Computed values

r²SCAN with HSE06 band edges run on CuAu-ordered AlGaAs2, Ru interstitial (Ru_i), alloy with an ordered atomic arrangement (remark: a lower state may be missing; less sure for a partly filled d or f shell) finished: (2+/1+) thermodynamic transition level above the valence band edge = 0.45 eV, (2+/1+) thermodynamic transition level below the conduction band edge = 1.40 eV, (1+/0) thermodynamic transition level above the valence band edge = 0.78 eV, donor ionization energy (1+/0) = 1.07 eV
r²SCAN+rVV10 with HSE06 band edges run on monoclinic As2Te3, I atom occupying a Te lattice site (I_Te), 4i site, CN = 3 (As), mean d = 2.82 Å (remark: a lower state may be missing; spin-orbit coupling matters here, and is left out; this method missed its lab check) finished: (1+/1-) thermodynamic transition level above the valence band edge = 0.43 eV, (1+/1-) thermodynamic transition level below the conduction band edge = 0.33 eV
DD-RSH-CAM run on 1T-HfS2 [P-3m1], N on S's site (remark: a lower state may be missing; a charge may not be stable; this method missed its lab check) finished: (1+/1-) thermodynamic transition level above the valence band edge = 0.08 eV, (1+/1-) thermodynamic transition level below the conduction band edge = 1.97 eV
rev-vdW-DF2 run on Bi adsorbed on free-standing monolayer 1T-SnS2 (remark: depends on the cell's size; such values missed their lab check) finished: acceptor ionization energy (0/1-) = 1.85 eV, (0/1-) thermodynamic transition level below the conduction band edge = -0.37 eV, defect level ε(0/-1) with respect to the vacuum level = -5.09 eV
HSE run on Si2N2O [Cmc21], Sn atom occupying a Si lattice site (Sn_Si), lowest-energy structure taken separately for each charge (remark: a doubtful state; not checked against measurements) finished: (0/2-) thermodynamic transition level above the valence band edge = 4.76 eV, pressure coefficient of the energy separation from the VBM up to the (0/-2) level = 18 meV/GPa, pressure coefficient of the (0/-2) transition level relative to the conduction band, as depth below the CBM = 40 meV/GPa
r²SCAN run on wurtzite AlN [P63mc], O–O complex (O_N–O_N), lowest-energy structure taken separately for each charge (remark: the pair may not be bound; not checked against measurements) finished: (2+/0) thermodynamic transition level above the valence band edge = 3.74 eV, pressure coefficient of the energy separation from the VBM up to the (+2/0) level = 19 meV/GPa, pressure coefficient of the (+2/0) transition level relative to the conduction band, as depth below the CBM = 23 meV/GPa
DD-RSH-CAM run on α-GeSe, H atom occupying a Se lattice site (H_Se) (remark: this method missed its lab check) finished: (1+/1-) thermodynamic transition level above the valence band edge = 0.76 eV, (1+/1-) thermodynamic transition level below the conduction band edge = 0.54 eV
r²SCAN+rVV10 run on Ga atom occupying the N lattice site of a freestanding h-BN single layer (remark: such values missed their lab check) finished: (1+/0) thermodynamic transition level above the valence band edge = 1.08 eV, defect level ε(+1/0) with respect to the vacuum level = -4.97 eV, acceptor ionization energy (0/1-) = 3.90 eV, defect level ε(0/-1) with respect to the vacuum level = -2.14 eV
dielectric-dependent range-separated hybrid r²SCAN run on N on Zr's site in free-standing monolayer ZrNCl (β) (remark: the defect holds the carrier little better than the perfect sheet does; such values missed their lab check) finished: (2+/1+) thermodynamic transition level above the valence band edge = 0.16 eV, (2+/1+) thermodynamic transition level below the conduction band edge = 3.72 eV, defect level ε(+2/+1) with respect to the vacuum level = -7.81 eV
rev-vdW-DF2 run on C on S's site beside a vacancy of S in the same plane in free-standing monolayer 2H-MoS2 (remark: such values missed their lab check) finished: (1+/0) thermodynamic transition level above the valence band edge = -0.25 eV, donor ionization energy (1+/0) = 1.98 eV, defect level ε(+1/0) with respect to the vacuum level = -6.41 eV, acceptor ionization energy (0/1-) = 1.13 eV, (0/1-) thermodynamic transition level below the conduction band edge = 0.60 eV, defect level ε(0/-1) with respect to the vacuum level = -5.03 eV
DD-r²SCAN run on ZrHfO4 [Pc], O monovacancy (V_O), O site, CN = 2 Hf + 2 Zr, ⟨d⟩ = 2.19 Å, M = 1 μB (q = -1) and 0 μB (q = -2) finished: (1-/2-) thermodynamic transition level above the valence band edge = 5.73 eV, (1-/2-) thermodynamic transition level below the conduction band edge = 0.60 eV
DD-RSH-CAM run on alpha-quartz SiO2 [P3221], Nb atom occupying a Si lattice site (Nb_Si) (remark: less sure for a partly filled d or f shell; the carriers may be the host's own; the host's gap may be too wide; this method missed its lab check) finished: (0/2-) thermodynamic transition level above the valence band edge = 9.10 eV, (0/2-) thermodynamic transition level below the conduction band edge = 1.82 eV
G₀W₀@r²SCAN + r²SCAN relaxation energies run on HfO2 [P42/nmc], Mo interstitial (Mo_i) (remark: a lower state may be missing; less sure for a partly filled d or f shell; a charge may not be stable; the host's gap may be too narrow; not converged with the cell's size; not checked against measurements) finished: (2+/1+) thermodynamic transition level above the valence band edge = 4.63 eV, (1+/0) thermodynamic transition level above the valence band edge = 4.73 eV
r²SCAN with HSE06 band edges + a polaron self-interaction correction run on C-type Y2O3, K atom occupying an Y lattice site (K_Y), Wyckoff 8a site, 6-fold coordinated by O, mean neighbour distance 2.28 Å (remark: the host's gap may be too narrow) finished: (1-/2-) thermodynamic transition level above the valence band edge = 1.50 eV, (1-/2-) thermodynamic transition level below the conduction band edge = 4.15 eV
r²SCAN+rVV10 + SOC run on Mg substituting for Si in free-standing monolayer MoSi2N4 (remark: an unsure charge correction; such values missed their lab check) finished: (1-/2-) thermodynamic transition level above the valence band edge = 1.17 eV, (1-/2-) thermodynamic transition level below the conduction band edge = 0.73 eV, defect level ε(-1/-2) with respect to the vacuum level = -4.31 eV
r²SCAN with HSE06 band edges + a polaron self-interaction correction run on ZnInGaO4 [R3m], Nb on Zn's site (remark: less sure for a partly filled d or f shell; an unsure finite-size correction; the host's gap may be too narrow) finished: (3+/2+) thermodynamic transition level above the valence band edge = 2.59 eV, (3+/2+) thermodynamic transition level below the conduction band edge = 0.43 eV